Simulation summary

formula  system  theory  remark  XPS chemical shift of Ru 3d5/2 from the substrate component [eV]  initial-state term of ΔE_B(Ru 3d5/2) relative to the substrate line [eV]  screening component of the substrate-referenced ruthenium 3d5/2 binding-energy shift [eV]
clean (110)-oriented RuAl surface  surface Ru atom (bonded to 6 Al and 4 Ru, and to Mo of the adsorbate; level with the adsorbate-free surface's top heavy atom) beside reacted MoOCl4 (split into Cl3MoO (on Al and Ru) and Cl (on Al and Ru)), coverage 1.00 per nm²  r²SCAN ΔSCF on r²SCAN+rVV10 geometries  its lab check passed, but had no case like this; other products may be lower  0.61  0.53  0.08